Calculations on an O atom (bonded to 2 Ga and 2 Zn; to 1 Ga and 3 Zn without the defect; 2.36 Å from the defect) at interstitial H (charge -1; as H on metal; nearest metals Ga at 1.7 Å, Zn at 1.7 Å, Zn at 2.8 Å, Ga at 3.1 Å and Zn at 3.2 Å) in amorphous InGaZnO4 with r2SCAN (remark: not checked against measurements; a learned potential made the glass; usually not the lowest form at this charge; without the cell's charged background, about 0.2 eV higher per unit of positive charge; with the core hole its sign may differ) yield an initial-state chemical shift of the O 1s binding energy from its mean in the defect-free film of -0.46 eV and an initial-state contribution to the O 1s binding energy shift, referenced to the same atom with no defect present of -0.41 eV.